Simulation summary

Compound, Method, Remark, "Energy change of the surface reaction, each species adsorbed on its own [eV]"
reaction CH2C(C)CC(CH)CH2* + O* → CH2C(C)CC(CH)CH* + OH* on the Ru(10-15) surface, r2SCAN+rVV10//rev-vdW-DF2, not checked against measurements, 0.92